DFT results

orthorhombic silicon carbide (Imm2, no. 44), In-on-Si substitution (site 2 of 3), 1 in 15 / DFT-LDA (remark: doubtful: it includes the strain energy of another functional's geometry) / ΔE_sub 2.23 eV
RuCoAl2 (P4/mmm), (110) surface, 10.3 Å film / GGA-PBEsol / work function 4.90 eV
aluminum nitride, (110)-oriented film, about 11 Å thick, with B for the outermost Al / GGA-PBEsol / valence band maximum below the vacuum level 6.50 eV
hexagonal zinc oxide (P6₃mc, no. 186), Cu-on-Zn substitution (site 1 of 2), 25% Cu / TPSS / computed HOMO-LUMO gap 0.000 eV
Ca3LaSi8 (P-4m2), Al substituting for Si (site 1 of 4), 12.5% Al / GGA-PBE / length of lattice vector a 4.317 angstrom / c-axis lattice parameter 13.75 angstrom / mean distance between the dopant and its 3 nearest neighbours 2.446 angstrom / relative change in volume per atom 0.762 %
cubic As₄Sc₃Th (Pm3̄m, no. 221) / r2SCAN+rVV10 / N(E) within ~0.4 eV of EF 0.281 states/eV per atom
ScInGa2O6 (R3) / SevenNet-0 (machine-learned potential) / cell volume per atom 11.3 Å^3/atom
orthorhombic AlSi₂Y₂ (Immm, no. 71) / GGA-PBE / heat of formation -0.74 eV atom⁻¹